Simulation summary

* zinc-blende gallium(III) arsenide (F-43m, #216), arsenic self-interstitial (Asᵢ), total magnetic moment 0 μB for q = +1 and 1 μB for q = 0, metastable configuration at q = 0: HSE06 hybrid DFT (remark: one vibration describes it poorly; from an extrapolated curve; such values missed their lab check) S (q = 0, from the q = +1 geometry) 43
* (Na, Al)-codoped w-ZnO with Na on 25% and Al on 25% of cation sites, stress-free, Zn₂₄Na₁₂Al₁₂O₄₈ SQS supercell, one configuration: DFT-LDA (remark: not checked against measurements) √(C_33^D/ρ) 6.48 km s⁻¹
* freestanding (111)-oriented cubic fluorite CeO₂ (Fm-3m) film 5 cation layers thick, in-plane lattice constants optimized, areas taken before relaxation, unpassivated: r²SCAN+rVV10 (remark: not checked against measurements) surface energy (mean of both faces) 0.99 J/m^2, excess energy over bulk cubic fluorite (Fm-3m) 316.8 meV per cation, absolute electrostatic potential energy difference between the vacuum regions on either side of the slab 0.01 eV
* single Pb atom on Se-deficient freestanding monolayer 1H-WSe₂, two neighbouring Se atoms removed from the top surface, TS for passing through the sheet: r²SCAN+rVV10 deformation energy, E_def, of the 2D sheet 6.47 eV
* gas-phase conversion of GeH₃I to GeH₂I₂ via protonolysis by HI with release of H₂: CCSD(T)//ωB97X-D3(BJ) Δ_rH(298 K) -62.9 kJ/mol
* HF₂⁻-mediated Si–N bond scission in the SiBN model cluster SiF₃-NHBH₂ in water, plus 3 explicit H2O, etchant conc. 1 M, proceeding associatively: ωB97M-V/C-PCM//B3LYP-D4 (remark: this method missed its lab check; no saddle was found, so a constrained structure stands in for it) Gibbs free energy of the first transition state (Si-F bond formation) relative to the separated reactants at 25 °C 29.8 kJ/mol
* β-Si₃N₄(0001) with surface densities of 6.0 nm⁻² for NH₂ and 6.0 nm⁻² for NH, band of the symmetric N-H stretch of NH2 bonded to Hf (3 modes per cell) at the reacting site before the step N-H* + N-Hf(NH2)3* → (N)2Hf(NH2)2* + NH3 (earlier: HfCl4 binds at N-H and loses Cl as HCl, then NH3 replaces the grafted group's Cl with NH2, releasing HCl (three times)), 1.5 nm² surface cell: r²SCAN+rVV10 (remark: not checked against measurements) absolute IR intensity A per cell (E-field perpendicular to the surface) 0.3 km/mol
* HNMe2 adsorbed on GaN(0001), with three F for every four top Ga atoms, intact molecule, surface coverage 0.95 nm^-2: r²SCAN+rVV10 (remark: not checked against measurements; the slab has an unscreened polarization field; a bond of the surface opens) E_ads (negative for stable adsorption) -2.41 eV
* reaction NiCp(NO)* → Ni(Cp)* + NO* on Al/Ni-terminated NiAl(110) precovered with 12.8 Al per nm², supercell area of 0.94 nm²: r²SCAN+rVV10//rev-vdW-DF2 (remark: the same calculation in rev-vdW-DF2 missed its lab check on clean surfaces' barriers; the surface itself rearranges) E_a from the adsorbed reactant 0.80 eV, E_TS relative to the gas-phase reactant -2.65 eV
* a single P adatom on Nb(110): r²SCAN+rVV10 closest Nb separation at the diffusion saddle point (lowest-barrier hop) 2.39 Å, z_TS − z_top(clean) for the lowest-barrier hop 1.74 Å, Bader charge in the transition state (TS) of the easiest hop -1.06 e, absolute value of the Hirshfeld-projected spin moment on the adatom, easiest-hop TS 0.00 μ_B
* ALD surface step H₂* + F* → HF* + H* on Mo(321) with 10.8 nm⁻² of preadsorbed F, supercell area of 1.11 nm²: optB88-vdW//rev-vdW-DF2 (remark: not checked against measurements) reaction energy with each species adsorbed separately 0.38 eV
* β-ZrF₄(100) slab with one ZrF₄ unit added, reaction Zr* + 4 F* + CH3COOH(g) → ZrF3(CH3COO)(g) + HF(g) at the added Zr atom (originally bonded to 6 F), 1.54 nm² supercell: r²SCAN+rVV10 (remark: this method missed its lab check on which materials etch) overall reaction energy per removed atom 2.13 eV